Computed values

Experiment gives Al3Mn2 (phase not stated) a formation enthalpy of -15.3 kcal/mol (298 K). Calculations on Al$_3$Mn$_2$ [P4$_1$32] with r2SCAN yield a ΔE$_f$ of -0.20 eV per atom.